DFT-HSE06 predicts that interstitial O next to interstitial O in α-Al2O3 in R-3c (charge +1, spin 1/2, about C1 symmetry, nucleus: O with 4 Al at 1.84 to 2.05 Å, 2.25 Å from the atom with the most spin) has a principal component of A(¹⁷O) with the smallest absolute value of -9.01 MHz, a ¹⁷O HFC principal value A_ii (second largest in magnitude) of -9.20 MHz, a ¹⁷O HFC principal value A_ii (greatest in magnitude) of -58.2 MHz and an A_iso^core(¹⁷O) of 13.3 MHz.
DFT-HSE06 gives chromium at the hafnium position in monoclinic hafnia (charge +2, spin 1, about C1 symmetry, nucleus: O with 1 Cr at 1.76 Å and 2 Hf at 2.16 to 2.19 Å, 1.76 Å from the atom with the most spin) (remark: a lower, rearranged state exists) a principal component of A(¹⁷O) with the smallest absolute value of 5.23 MHz, a ¹⁷O HFC principal value A_ii (second largest in magnitude) of 10.3 MHz, a ¹⁷O HFC principal value A_ii (greatest in magnitude) of -11.9 MHz and an A_iso^core(¹⁷O) of 1.13 MHz.
DFT-HSE06 predicts that aluminum at the silicon position adjacent to fluorine in an interstitial position in alpha-quartz silicon dioxide (charge +1, spin 1/2, about C1 symmetry, nucleus: O with 2 Si at 1.59 to 1.63 Å, 2.62 Å from the atom with the most spin) (remark: a lower, rearranged state exists; HSE06, which gave the structure, may spread the hole too far) has a principal component of A(¹⁷O) with the smallest absolute value of 3.12 MHz, a ¹⁷O HFC principal value A_ii (second largest in magnitude) of 3.43 MHz, a ¹⁷O HFC principal value A_ii (greatest in magnitude) of -8.44 MHz and an A_iso^core(¹⁷O) of 3.07 MHz.
DFT-HSE06 predicts that titanium at the hafnium position in ordered Hf0.5Zr0.5O2 in Pc (polar orthorhombic phase, Hf and Zr in alternate (001) planes, charge +2, spin 1, about C1 symmetry, nucleus: O with 1 Ti at 2.08 Å, 1 Hf at 2.14 Å, 1 O at 2.24 Å and 1 Zr at 2.34 Å, 2.59 Å from the atom with the most spin) (remark: a lower, rearranged state exists) has a principal component of A(¹⁷O) with the smallest absolute value of -0.36 MHz, a ¹⁷O HFC principal value A_ii (second largest in magnitude) of 9.52 MHz, a ¹⁷O HFC principal value A_ii (greatest in magnitude) of -112 MHz and an A_iso^core(¹⁷O) of 37.6 MHz.
DFT-HSE06 predicts that Cr on Ga's site in InGaZnO4 in P2/m (Ga and Zn ordered in rows, charge 0, spin 3/2, about Cs symmetry, nucleus: O with 1 Cr at 1.90 Å, 2 Zn at 1.98 Å and 1 Ga at 2.14 Å, 1.9 Å from the atom with the most spin) has a principal component of A(¹⁷O) with the smallest absolute value of 1.44 MHz, a ¹⁷O HFC principal value A_ii (second largest in magnitude) of -1.78 MHz, a ¹⁷O HFC principal value A_ii (greatest in magnitude) of 8.87 MHz and an A_iso^core(¹⁷O) of 0.18 MHz.